With r2SCAN, we obtain for La3Mg4Rh4 [No. 71] a Fermi-level density of states of 0.42 per eV per atom.
Calculations on Rh3PtGa2 [No. 10] with r2SCAN yield a Fermi-level density of states of 0.67 per eV per atom.
With r2SCAN, we obtain for Rb7N12Se [No. 148] a Fermi-level density of states of 0.38 per eV per atom.
Calculations on Pd2P [No. 225] with r2SCAN yield a Fermi-level density of states of 0.62 per eV per atom.